Calculated properties

At the r2SCAN meta-GGA level, CsTlHfF6 (P312) shows an average volume of cesium atoms by Bader partitioning of 38.7 Å³, an average volume of thallium atoms by Bader partitioning of 32.2 Å³, an average volume of hafnium atoms by Bader partitioning of 9.8 Å³ and an average volume of fluorine atoms by Bader partitioning of 18.3 Å³.
At the r2SCAN meta-GGA level, rhombohedral Ca2NiIr3 (R-3m) shows an average volume of calcium atoms by Bader partitioning of 12.1 Å³, an average volume of nickel atoms by Bader partitioning of 13.9 Å³ and an average volume of iridium atoms by Bader partitioning of 21.4 Å³.
At the r2SCAN+U level, monoclinic LiGe2MoO6 (C2/c) shows an average volume of lithium atoms by Bader partitioning of 3.3 Å³, an average volume of germanium atoms by Bader partitioning of 7.8 Å³, an average volume of molybdenum atoms by Bader partitioning of 12.2 Å³ and an average volume of oxygen atoms by Bader partitioning of 14.1 Å³.
According to r2SCAN meta-GGA, orthorhombic SrVOF5 (Pbcm) has an average volume of strontium atoms by Bader partitioning of 17.0 Å³, an average volume of vanadium atoms by Bader partitioning of 6.1 Å³, an average volume of oxygen atoms by Bader partitioning of 16.1 Å³ and an average volume of fluorine atoms by Bader partitioning of 13.7 Å³.
According to r2SCAN meta-GGA, tetragonal Li6Te2S (I4/mmm) has an average volume of lithium atoms by Bader partitioning of 3.9 Å³, an average volume of tellurium atoms by Bader partitioning of 57.2 Å³ and an average volume of sulfur atoms by Bader partitioning of 45.0 Å³.
According to r2SCAN+U+rVV10, trigonal Cs2LiNiI6 (P-3m1) has an average volume of cesium atoms by Bader partitioning of 39.0 Å³, an average volume of lithium atoms by Bader partitioning of 3.9 Å³, an average volume of nickel atoms by Bader partitioning of 12.4 Å³ and an average volume of iodine atoms by Bader partitioning of 46.1 Å³.
At the r2SCAN+rVV10 level, orthorhombic Cs2SnI3Cl (Immm) shows an average volume of cesium atoms by Bader partitioning of 42.4 Å³, an average volume of tin atoms by Bader partitioning of 22.7 Å³, an average volume of iodine atoms by Bader partitioning of 56.6 Å³ and an average volume of chlorine atoms by Bader partitioning of 35.1 Å³.
According to r2SCAN meta-GGA, tetragonal LaV4Fe8 (I4/mmm) has an average volume of lanthanum atoms by Bader partitioning of 20.0 Å³, an average volume of vanadium atoms by Bader partitioning of 11.7 Å³ and an average volume of iron atoms by Bader partitioning of 14.4 Å³.
At the r2SCAN meta-GGA level, tetragonal LuCoGa5 (P4/mmm) shows an average volume of lutetium atoms by Bader partitioning of 14.1 Å³, an average volume of cobalt atoms by Bader partitioning of 13.7 Å³ and an average volume of gallium atoms by Bader partitioning of 17.3 Å³.
According to r2SCAN meta-GGA, tetragonal Ru4PdAl5 (P4/mmm) has an average volume of ruthenium atoms by Bader partitioning of 22.0 Å³, an average volume of palladium atoms by Bader partitioning of 20.6 Å³ and an average volume of aluminum atoms by Bader partitioning of 5.2 Å³.
At the r2SCAN+U level, cubic Ba2MgPuO6 (Fm-3m) shows an average volume of barium atoms by Bader partitioning of 22.4 Å³, an average volume of magnesium atoms by Bader partitioning of 4.7 Å³, an average volume of plutonium atoms by Bader partitioning of 13.2 Å³ and an average volume of oxygen atoms by Bader partitioning of 13.8 Å³.
According to r2SCAN+rVV10, Sr(ClO4)2·4H2O (P-1) has an average volume of strontium atoms by Bader partitioning of 16.4 Å³, an average volume of hydrogen atoms by Bader partitioning of 2.0 Å³, an average volume of chlorine atoms by Bader partitioning of 5.4 Å³ and an average volume of oxygen atoms by Bader partitioning of 16.3 Å³.
At the r2SCAN+rVV10 level, triclinic C2H5KN3O4PS (P-1) shows an average volume of potassium atoms by Bader partitioning of 21.1 Å³, an average volume of carbon atoms by Bader partitioning of 4.1 Å³, an average volume of phosphorus atoms by Bader partitioning of 4.8 Å³, an average volume of oxygen atoms by Bader partitioning of 18.5 Å³, an average volume of nitrogen atoms by Bader partitioning of 15.0 Å³ and an average volume of hydrogen atoms by Bader partitioning of 2.0 Å³.
According to r2SCAN meta-GGA, orthorhombic Ti4AgBi (Cmmm) has an average volume of titanium atoms by Bader partitioning of 14.9 Å³, an average volume of silver atoms by Bader partitioning of 23.0 Å³ and an average volume of bismuth atoms by Bader partitioning of 28.6 Å³.
At the r2SCAN meta-GGA level, orthorhombic AcMg2TaN4 (Pmn21) shows an average volume of magnesium atoms by Bader partitioning of 5.5 Å³, an average volume of actinium atoms by Bader partitioning of 23.8 Å³, an average volume of tantalum atoms by Bader partitioning of 12.3 Å³ and an average volume of nitrogen atoms by Bader partitioning of 19.1 Å³.
At the r2SCAN meta-GGA level, Y5Ru2Zn (I4/mcm) shows an average volume of yttrium atoms by Bader partitioning of 19.0 Å³, an average volume of ruthenium atoms by Bader partitioning of 32.3 Å³ and an average volume of zinc atoms by Bader partitioning of 35.6 Å³.